DFT results

Mg2GeS4 (Pnma) by DD-r²SCANH with spin-orbit coupling -> theoretical Eg 4.13 eV
orthorhombic CuPdSe2 (Pmna, #53) by HSE06 -> theoretical Eg 0.00 eV
monoclinic Ca4AuZr3V8O32 (Cm, #8) by HSE06 -> theoretical Eg 1.34 eV
monazite-type LaAsO4 (P21/c) by r2SCAN -> theoretical Eg 5.14 eV
ZrSn4O10 (P-1) by r2SCAN -> theoretical Eg 2.55 eV
orthorhombic Y3PtO (Cmcm, #63) by HSE06 -> theoretical Eg 0.00 eV
trigonal ZnAlSbTe (P3m1, #156) by r²SCAN+rVV10 -> theoretical Eg 1.16 eV
La2MgMnO6 (R-3) by HSE06 -> theoretical Eg 4.07 eV